Calculated properties

InGaPSb (100) [#25] (18.9 Å film) was studied in SOGGA, where its ionization energy equals 4.4 eV.
The (101) surface of BaY4In5 [P4/mmm] (11.1 Å film) was studied in HSE06, where its calculated energy band gap equals 0.0 eV.